DFT results

We ran MACE-MPA-0 (machine-learned potential) on Ta₂HfGe₂Si₄ in C222 and found that its lowest zone-center optical phonon frequency (negative if imaginary) is 103.7 cm^-1. When SbN₉ in R3̄ (under 6 GPa pressure) is calculated with HSE06+D3(BJ), the lowest zone-center optical phonon frequency (negative if imaginary) is 83.53 cm^-1. We ran DFT (PBEsol) on SnBaN₂ in P4/nmm (in the unit cell of BaTiN₂) and found that its lowest zone-center optical phonon frequency (negative if imaginary) is 94.40 cm^-1. When Mn₅SSe₃Te in R3m is calculated with DFT (PBEsol) (remark: not the ground state), the lowest zone-center optical phonon frequency (negative if imaginary) is 25.02 cm^-1. We ran DFT (PBEsol) on Hg₂Cd₃STe₄ in R3m and found that its lowest zone-center optical phonon frequency (negative if imaginary) is 16.51 cm^-1. When CsInC2S6 in R-3 is calculated with r2SCAN meta-GGA, the lowest zone-center optical phonon frequency (negative if imaginary) is 26.65 cm^-1, the average high-frequency dielectric constant is 4.872 and the isotropically averaged refractive index n(λ → ∞) is 2.207. We ran r2SCAN meta-GGA on Rb2PtS2 in Immm and found that its lowest zone-center optical phonon frequency (negative if imaginary) is 60.03 cm^-1, its average high-frequency dielectric constant is 4.922 and its isotropically averaged refractive index n(λ → ∞) is 2.219. We ran MACE-MPA-0 (machine-learned potential) on AuCu5Sn2 in Amm2 and found that its lowest zone-center optical phonon frequency (negative if imaginary) is 56.88 cm^-1. When Mg₄Cs₂Se₃S in Amm2 is calculated with r2SCAN meta-GGA, the lowest zone-center optical phonon frequency (negative if imaginary) is -69.78 cm^-1. We ran DFT (PBEsol) on AlGa₂As₃ in P3m1 (under 4 GPa pressure) and found that its lowest zone-center optical phonon frequency (negative if imaginary) is 52.10 cm^-1, its mean κ_lat (T = 300 K) is 33.59 W m⁻¹ K⁻¹, its κL (⊥ c, 300 K) is 35.62 W m⁻¹ K⁻¹ and its mean phonon thermal conductivity κph at room temperature, excluding phonon-isotope scattering is 34.09 W m⁻¹ K⁻¹. We ran DFT (PBEsol) on LuH₂O₂Cl in P2₁/m and found that its lowest zone-center optical phonon frequency (negative if imaginary) is 98.87 cm^-1. We ran DFT (PBEsol) on HfBaP₂ in R3̄m and found that its lowest zone-center optical phonon frequency (negative if imaginary) is 88.18 cm^-1. When Zn₂Hg₂S₃Te in P3m1 is calculated with DFT (PBEsol), the lowest zone-center optical phonon frequency (negative if imaginary) is 14.45 cm^-1. We ran r2SCAN meta-GGA on CdPdYGe₂ in I4̄m2 and found that its lowest zone-center optical phonon frequency (negative if imaginary) is 69.02 cm^-1. We ran r2SCAN meta-GGA on Ag₅CdSr in I4̄m2 and found that its lowest zone-center optical phonon frequency (negative if imaginary) is 62.66 cm^-1. We ran r2SCAN meta-GGA on In₃TlBr₄ in Cmmm and found that its lowest zone-center optical phonon frequency (negative if imaginary) is -39.96 cm^-1, its average high-frequency dielectric constant is 5.464 and its isotropically averaged refractive index n(λ → ∞) is 2.338.